r²SCAN predicts that O_i at the fcc Cu asymmetric Σ75 (3 -4 0)/(2 -11 10) GB (52.2° misorientation) (number 87 of 96 candidate sites, most stable first, ranked by a machine-learned force field, solute areal density 1.04 nm⁻²) (remark: not checked against measurements) has an impurity segregation energy from the most stable site in the copper bulk (negative if the impurity is bound) of -0.23 eV.